Crystal & Symmetry & Method & Remark & Result \\
\hline
Mg$_{2}$NiRh$_{2}$PdZn$_{2}$ & P$\bar{4}$m2 & r2SCAN meta-GGA & metallic, and in good metals electrons carry most of the heat & bulk over shear modulus 2.19; longitudinal sound speed 5.31 km/s; transverse sound speed 2.83 km/s; mean sound speed 3.16 km/s; Debye temperature 393 K; minimum lattice thermal conductivity 1.1 W/(m K) \\
MoNiB$_{2}$ & P2$_{1}$/m & r2SCAN meta-GGA & - & mean Bader charge (Mo) 1.00 e; mean Bader charge (Ni) -0.13 e; mean Bader charge (B) -0.43 e \\